Simulation summary

When the ligand transfer O* + Htfac → O-H* + tfac* (tfac = trifluoroacetylacetonate), which hands tfac to a top Si atom (originally bonded to 4 O) on amorphous SiO2 bearing 1.4 free OH groups per nm² (1.45 nm² cell) is calculated with r²SCAN+rVV10 (remark: one patch of a glass that a learned potential made; other bonds change too; the site is in a strained three-membered ring; the surface is metastable, as it has a lower form), the bond distance of the new O–Si bond in the final state is 1.65 angstrom and the bond distance of the new H–O bond in the final state is 0.97 angstrom.

We ran r²SCAN+rVV10 on the reaction C5H9O2* + H2O → tBuCOOH + OH* at a full inhibitor layer of pivalic acid (bound by tBuCOOH + NH2* → C5H9O2* + NH3; 3.4 per nm²) on amorphous Si3N4, surface groups: 4.3 NH2/nm² + 4.3 NH/nm² (1.16 nm² cell) (remark: its edge-sharing tetrahedra may be unusually reactive; one patch of a glass that a learned potential made; the slab has a lower form) and found that its r(O–Si) for the bond formed, product structure is 1.64 angstrom.